DFT results

Within r2SCAN meta-GGA, H on As's site in cubic BAs (space group F-43m) (neutral, H relaxed off the site) is found to have a minimum hydrogen–boron separation within the combined coordination environment of H and its starting site of 1.18 Å, a H–B bond-stretching force constant (closest B atom among the neighbours of H and of its original site) of 23.0 eV/Å², a distance r(H–As) to the 3 nearest As atoms adjacent to H or to its site before relaxation of 2.65 Å, a longitudinal force constant between H and each of the 3 nearest As atoms neighboring it or its starting site of 1.1 eV/Å², a H–B distance for the 2nd to 4th nearest B atoms among the neighbors of H and of its initial site of 2.72 Å and a k_stretch(H–B) for the 2nd–4th closest B to H among those adjacent to it or to its initial site of 0.4 eV/Å².